First-principles data

Calculations on orthorhombic AlCa3N3 (space group Cmcm, no. 63) with DFT-r2SCAN yield a Bader partial charge averaged over Ca sites of 1.44 e, a Bader partial charge averaged over Al sites of 2.23 e and a Bader partial charge averaged over N sites of -2.18 e.
Calculations on Ba3Pd20O40 (space group Cm) with DFT-r2SCAN yield a Bader partial charge averaged over Ba sites of 1.70 e, a Bader partial charge averaged over Pd sites of 1.45 e and a Bader partial charge averaged over O sites of -0.85 e.